DFT results

1. triclinic bis(thiourea) cadmium thiocyanate (space group P-1), hole carriers: r2SCAN with spin–orbit coupling (remark: The holes are so heavy that they may hop rather than move in bands, which the calculation assumes) 900 K Seebeck coefficient when doped to 1e+18 carriers per cubic centimeter 874 μV K⁻¹, 900 K Seebeck coefficient when doped to 1e+19 carriers per cubic centimeter 676 μV K⁻¹, 900 K Seebeck coefficient when doped to 1e+20 carriers per cubic centimeter 477 μV K⁻¹, 900 K Seebeck coefficient when doped to 1e+21 carriers per cubic centimeter 279 μV K⁻¹
2. orthorhombic Cs1 Na1 O3 Ti1 (space group Cmcm): r²SCAN rms displacement of Cs along the a axis at 298 K 0.117 angstrom, square root of the b-axis mean-square displacement of Cs at 298 K 0.120 angstrom, rms displacement of Cs along c at 298 K 0.103 angstrom, rms displacement of Na along the a axis at 298 K 0.107 angstrom, square root of the b-axis mean-square displacement of Na at 298 K 0.121 angstrom, rms displacement of Na along c at 298 K 0.109 angstrom
3. Ba5Y8Zn4O21 (space group I4/m): r²SCAN rms displacement of Ba along c at 298 K 0.082 angstrom, Ba RMS displacement ⊥ c at 298 K 0.085 angstrom, rms displacement of Y along c at 298 K 0.064 angstrom, Y RMS displacement ⊥ c at 298 K 0.064 angstrom, rms displacement of Zn along c at 298 K 0.075 angstrom, Zn RMS displacement ⊥ c at 298 K 0.073 angstrom
4. WMoTe3Se (space group P3m1), at 600 K: r2SCAN+rVV10 50% thermal conductivity accumulation frequency 55 cm-1, 90% thermal conductivity accumulation frequency 94 cm-1